Simulation summary

Co on the Al sublattice at the Σ7 (321)[-111] symmetric tilt GB of CsCl-ordered RuAl, one solute atom per 1.00 nm² | DFT (r2SCAN) (remark: not checked against measurements) | segregation energy at the most stable site, relative to a substitutional site in bulk RuAl (negative = favorable segregation): -0.22 eV